Simulation summary

MnMoP (space group Pnma) | the RPA on a reaction (on r2SCAN's orbitals) | energy given off on taking up solid S by the RPA 2.14 eV per S atom